DFT results

The Cd_Ag defect in Bi3Ag2Au3 (#193) (1-in-8 replacement) was studied in r2SCAN+SOC, where its average DOS within approximately ±0.4 eV of the Fermi level equals 0.379 states/eV per atom.

Within optB88-vdW, the neutral Si_Ti defect in TiHfSi4 (#51) (48-atom supercell) is found to have an average DOS within approximately ±0.4 eV of the Fermi level of 0.267 states/eV per atom.

TaTi2ZrGe2 (#99) was studied in WC, where its average DOS within approximately ±0.4 eV of the Fermi level equals 0.710 states/eV per atom.

Within hybrid DFT (HSE06), Ni6Pt (#148) is found to have an average DOS within approximately ±0.4 eV of the Fermi level of 0.265 states/eV per atom, a spin polarization ratio near the Fermi energy of -20.80 % and a highest spin moment of any atom of 1.034 μB.

Within hybrid DFT (HSE06), SnZnCu14 (#38) is found to have an average DOS within approximately ±0.4 eV of the Fermi level of 0.230 states/eV per atom.

The neutral V_Cl defect in MoFr2Cl6 (#225) (36-atom supercell) was studied in r2SCAN+D3(BJ) (remark: doubtful: the cells may differ in a second way, such as a distortion that only some of them made, so their differences needn't come from the stated change), where its average DOS within approximately ±0.4 eV of the Fermi level equals 0.335 states/eV per atom.

The neutral Nb_Pd defect (site 5 of 5) in AgPd14Nb (#123) (32-atom supercell) was studied in BEEF-vdW, where its average DOS within approximately ±0.4 eV of the Fermi level equals 0.824 states/eV per atom.

Within r2SCAN+SOC, the neutral Mg_Pd defect in Pd2Mg4Sr (#136) (28-atom supercell) is found to have an average DOS within approximately ±0.4 eV of the Fermi level of 0.405 states/eV per atom.

Within hybrid DFT (HSE06), Hf7PdN8 (P1) (middle pair) (remark: doubtful: a label or description may not fit the structure that was computed) is found to have an average DOS within approximately ±0.4 eV of the Fermi level of 0.178 states/eV per atom.

Within DFT (r2SCAN), the neutral V_B defect in Co5B2Si (#69) (32-atom supercell) is found to have an average DOS within approximately ±0.4 eV of the Fermi level of 0.592 states/eV per atom, a spin polarization ratio near the Fermi energy of -34.61 %, a net spin magnetization integrated over the cell of 21.66 μB and a highest spin moment of any atom of 1.267 μB.

V substituting for Zr in ZrTiZnGa (I-4m2) (1 in 8) was studied in HSE12s, where its average DOS within approximately ±0.4 eV of the Fermi level equals 0.569 states/eV per atom.

A neutral Fe vacancy (site 4 of 4) in Fe15Si (Pm-3m) (32-atom cell) was studied in DFT (PBEsol), where its average DOS within approximately ±0.4 eV of the Fermi level equals 1.001 states/eV per atom, its spin polarization ratio near the Fermi energy equals 20.17 %, its net spin magnetization integrated over the cell equals 58.55 μB and its highest spin moment of any atom equals 2.423 μB.

The neutral Vac_V defect in ZnRu2V (#225) (32-atom supercell) was studied in r2SCAN+SOC, where its average DOS within approximately ±0.4 eV of the Fermi level equals 0.839 states/eV per atom.

AgZn (#227) was studied in optB88-vdW, where its average DOS within approximately ±0.4 eV of the Fermi level equals 0.264 states/eV per atom.

Within DFT (r2SCAN), the neutral Co_Hf defect in Co4FeHf (#216) (24-atom supercell) is found to have an average DOS within approximately ±0.4 eV of the Fermi level of 0.902 states/eV per atom, a spin polarization ratio near the Fermi energy of -60.11 %, a net spin magnetization integrated over the cell of 38.8 μB and a highest spin moment of any atom of 3.167 μB.

Within vdW-DF2, the neutral Cr_Ta defect in Pd9CrTa2 (#123) (24-atom supercell) is found to have an average DOS within approximately ±0.4 eV of the Fermi level of 0.559 states/eV per atom, a spin polarization ratio near the Fermi energy of 67.27 %, a net spin magnetization integrated over the cell of 10.43 μB and a highest spin moment of any atom of 3.366 μB.

The O_N defect (site 2 of 4) in TiHf6N7 (#166) (14.3% O-doped) was studied in rev-vdW-DF2, where its average DOS within approximately ±0.4 eV of the Fermi level equals 0.341 states/eV per atom.

The neutral V_Cu defect in CuPd (#166) (32-atom supercell) was studied in r2SCAN+rVV10, where its average DOS within approximately ±0.4 eV of the Fermi level equals 0.544 states/eV per atom.

Within DFT (PBEsol), the neutral V_Ge defect (site 3 of 3) in W2Nb2Ge3Si5 (#25) (24-atom supercell) is found to have an average DOS within approximately ±0.4 eV of the Fermi level of 0.409 states/eV per atom.

AlB2-type vanadium diboride was studied in WC, where its average DOS within approximately ±0.4 eV of the Fermi level equals 0.401 states/eV per atom.

Within rMS-RPBEl, In3MgCa4 (#166) is found to have an average DOS within approximately ±0.4 eV of the Fermi level of 0.487 states/eV per atom.

Within rVV10, Mo2TiWTe8 (#187) is found to have an average DOS within approximately ±0.4 eV of the Fermi level of 0.314 states/eV per atom.

Within r2SCAN+rVV10, the La_Sc defect in Zn4NiSc (#51) (1-in-4 replacement) is found to have an average DOS within approximately ±0.4 eV of the Fermi level of 0.475 states/eV per atom.

Within r2SCAN+rVV10, the neutral Cu_i defect in Ga3Cu2La (#191) (36-atom supercell) is found to have an average DOS within approximately ±0.4 eV of the Fermi level of 0.306 states/eV per atom.